{"compound": "Sc2AuZn", "space_group": "P4/mmm", "method": "HSE", "enthalpy of formation [eV atom⁻¹]": -0.66}